DFT results

When MgCs$_4$Ge$_3$Cl$_{12}$ (space group R3m) is calculated with r²SCAN+rVV10, the cell volume per atom is 28.4 A^3/atom.
When calcium indium fluoride (CaInF$_3$) (space group R$\bar{3}$c) is calculated with r²SCAN, the cell volume per atom is 17.3 A^3/atom.